DFT results

## CrN (space group I4/mmm), Co substituting for Cr, 1 in 16
HISS results
density of states within about 0.4 eV of the Fermi level: 0.000 states/eV per atom
net spin moment of the cell: 3 μB
largest spin moment on one atom: 2.592 μB